DFT results

## monoclinic SrZrAs2O8 (C2/m)
HSE06 results
formation energy: -2.3 eV per atom

## Au4Ag2Cd3 (C2/m)
LDA results
remark: doubtful: it includes the strain energy of another functional's geometry
formation energy: -0.1 eV per atom

## orthorhombic Ti6CoCu5 (Cmm2)
r2SCAN+rVV10 results
formation energy: -0.1 eV per atom

## Zn3S2Te (Imm2)
PBEsol results
formation energy: -0.6 eV per atom

## monoclinic Ag6AsPSe8 (Pm)
LDA results
remark: doubtful: it includes the strain energy of another functional's geometry
formation energy: 0.0 eV per atom

## SrAlSiH (P3m1)
LDA results
remark: doubtful: it includes the strain energy of another functional's geometry
formation energy: -0.5 eV per atom

## orthorhombic MgZnO2 (Pmma)
PBEsol results
formation energy: -2.1 eV per atom

## Sc2MnFeCGe2 (Cm)
PET-OMat-S (machine-learned potential) results
formation energy: -0.6 eV per atom

## monoclinic TiMo2Si3Ge3 (C2)
r2SCAN-L results
remark: doubtful: it includes the strain energy of another functional's geometry
formation energy: -0.2 eV per atom

## Hf2Ni4ZnAl (P-3m1)
r2SCAN+rVV10 results
remark: doubtful: it includes the strain energy of another functional's geometry
formation energy: -0.5 eV per atom

## tetragonal SrCaB4C4 (I422)
HSE06 results
formation energy: -0.3 eV per atom

## orthorhombic Sr4Pd3Au5Sn2Ge6 (Fmm2)
SG4 results
remark: doubtful: it includes the strain energy of another functional's geometry
formation energy: -0.6 eV per atom